Simulation summary

| Crystal | Space group | System | Theory | Activation energy for Ag vacancy hopping (machine-learned force field) [eV] | Activation energy for silver migration in all three dimensions by the vacancy mechanism, from a machine-learned interatomic potential [eV] |
|---|---|---|---|---|---|
| Ag3ICl2 | No. 63 | ion: Ag, by: vacancy | the learned potential PET-MAD (on structures that it relaxed and DFT didn't) | 0.01 | 0.24 |